We ran r2SCAN+rVV10 on an unsupported 6-cation-layer ZrO2 (101) slab cleaved from the tetragonal P42/nmc phase (indexed on a 3.6 × 3.6 × 5.2 Å cell, bare, doped with 1 N for O and 1 F for O per 45 Å² cell, dopants in the outermost cation layer) (remark: not checked against measurements) and found that its mean N–cation coordination number is 4, its average nearest-neighbor bond length of N is 2.110 Å, its average atoms-in-molecules (AIM) charge on nitrogen is -1.63 e, its mean F–cation coordination number is 1, its average nearest-neighbor bond length of F is 2.190 Å and its average atoms-in-molecules (AIM) charge on fluorine is -0.82 e.